Simulation summary

According to PBEsol on HSE06 geometries, an In–S defect pair (In_Si–S_Si) in diamond cubic Si (charge 0, spin 1/2, about C3v symmetry, nucleus: S with 3 Si at 2.38 to 2.39 Å and 1 In at 2.69 Å, part of the defect, 2.38 Å from the atom with the most spin) (remark: probably depends on the cell's size; the isotropic part lacks core polarization) has an isotropic hyperfine parameter a for ³³S of 191 MHz and a b(³³S) [A∥ = a + 2b] of 1.22 MHz.
At the DD-PBE0 on HSE06 geometries level, a S–vacancy defect pair (S_O–Va_O) in beta-Ga2O3 in C2/m (charge +1, spin 1/2, on the O site with 3 Ga at a mean 1.91 Å and the O site with 3 Ga at a mean 1.91 Å, about C1 symmetry, nucleus: S with 3 Ga at 2.19 to 2.37 Å, part of the defect, 2.78 Å from the atom with the most spin) (remark: this charge is never the stable one; the isotropic part lacks core polarization) shows an isotropic hyperfine parameter a for ³³S of 61.8 MHz and a b(³³S) [A∥ = a + 2b] of 6.00 MHz.
According to PBEsol on HSE06 geometries, a Hf–S defect pair (Hf_Si–S_O) in quartz (SiO2) in P3_221 (charge +3, spin 1/2, about C1 symmetry, nucleus: S with 1 O at 1.58 Å and 1 Si at 2.34 Å, part of the defect and with the most spin) (remark: the isotropic part lacks core polarization) has an isotropic hyperfine parameter a for ³³S of 22.2 MHz and a b(³³S) [A∥ = a + 2b] of 73.5 MHz.
According to hybrid DFT (HSE06), a S atom occupying an O lattice site (S_O) in wurtzite ZnO (charge +1, spin 1/2, about C1 symmetry, nucleus: S with 4 Zn at 2.26 to 2.28 Å, part of the defect and with the most spin) (remark: this charge is never the stable one; not fully relaxed; probably depends on the cell's size; sensitive to the k-mesh; the isotropic part lacks core polarization) has an isotropic hyperfine parameter a for ³³S of 4.82 MHz and a b(³³S) [A∥ = a + 2b] of 31.7 MHz.